Within PBE, an ultrathin sheet of SnSSe (remark: doubtful) is found to have an ionization energy of 6.39 eV.

The (100) facet of TiMoC [I-4m2] (8.5 Å film) was studied in SevenNet-0 (machine-learned potential), where its surface energy σ equals 2.03 J/m².

Within optB86b-vdW, TlInS2 [I222] (remark: doubtful: the gap is so narrow that the bands may be inverted) is found to have a CBM effective mass of 0.34 m_e.

Within PBEsol, the (010) facet of ZrTiSi4 [Pmmn] (3.6 Å film) is found to have an electron work function of 4.04 eV.

Within r2SCAN+D3(BJ)-ATM, the (010) facet of BaZnF4 [Cmc2_1] (21.8 Å film) is found to have an E_vac − E_CBM of 2.17 eV.

Within PBEsol, the (0001) facet of hexagonal LaCl3 (8.8 Å film) (remark: doubtful: it includes the strain energy of another functional's geometry) is found to have a surface energy σ of 0.36 J/m².

Pb_{Al} (next to 9 Al and 5 Ru) in Ru2Al3 [I4/mmm] (1 in 15) was studied in LDA, where its density of states within about 0.4 eV of the Fermi energy equals 0.315 states/eV per atom.

Within PBE+D3, Au6AsPS6 [R3] is found to have a calculated Eg of 1.39 eV.

The (11-20) surface of NiAuSn2 [P-3m1] (10.4 Å film) was studied in PBEsol (remark: doubtful: it includes the strain energy of another functional's geometry), where its surface energy σ equals 1.05 J/m².

Within WC, neutral Vac_{Mo} in W3MoN4 [P3m1] (32-atom cell, from the pure elements) (remark: doubtful: it includes the strain energy of another functional's geometry) is found to have a formation energy of 2.09 eV.

An ultrathin sheet of HfSSe [C2/m] (3 layers) was studied in optB88-vdW, where its ionization energy equals 6.11 eV.

Within PBEsol, the (100) facet of rutile VO2 [P4_2/mnm] (11.3 Å film) is found to have a calculated Eg of 0.00 eV. Experimentally, bulk VO2 (phase not stated) has a band gap of 0.67 eV (semiconducting state, below transition).